DFT results

When the surface reaction MoO₂Cl₂_ads → MoO₂Cl_ads + Cl_ads on Mo(110) with 5.3 × 10¹⁴ cm⁻² of preadsorbed Cl (slab cell with a surface area of 1.12 nm²) is calculated with harmonic transition-state theory on RPBE//rev-vdW-DF2 (remark: the layer rearranges into a higher form than its reference, and a lower one may exist; may be too fast, as any rise to the separated fragments isn't counted), the common logarithm of the reaction probability per surface collision from the gas phase at 300 °C, layer blocking not included is 0.0.

When an O atom (neighbours Ga at 1.91 Å (which has 5 O), Zn at 1.94 Å (3 O), In at 2.12 Å (5 O); 2.93 Å from the defect) at an O vacancy (charge +1; the missing O was bonded to 1 In, 1 Ga and 2 Zn; nearest metals Ga at 1.6 Å, In at 2.1 Å, Zn at 2.5 Å, Zn at 2.5 Å and Zn at 3.7 Å) in amorphous InGaZnO4 (cooled at 3 K/ps) is calculated with HSE06 on r2SCAN geometries (remark: a learned potential made the glass; this form is never the stable one in HSE06), the spin-up minus spin-down s-electron count in the atomic PAW sphere is 0.005 electrons and the np↑ − np↓ within the atomic PAW sphere is 0.062 electrons.

We ran scalar-relativistic r2SCAN on a pair of neutral He and Bi atoms in vacuum (lowest state found, V(r)/(Z_1Z_2e²/4πε_0r)) (remark: not checked against measurements) and found that its screening function at an interatomic distance of 0.35 Å is 0.114, its screening function at an interatomic distance of 0.4 Å is 0.0927, its screening function at an interatomic distance of 0.45 Å is 0.0759 and its screening function at an interatomic distance of 0.5 Å is 0.0628.

When a C atom (in C8H10ORu; bonded to 3 H and C) of reacted RuCpEt(CO)2 (split into C8H10ORu (on Ru) and CO (on Ru)) on Ru(0001) (clean surface) (surface concentration Γ = 0.99 nm⁻²) is calculated with PBEsol ΔSCF on r2SCAN+rVV10 geometries (remark: its lab check passed, but had no case like this; other products may be lower), the binding energy Eb of the carbon 1s level with respect to the Fermi energy after calibration to one experimental line is 284.37 eV.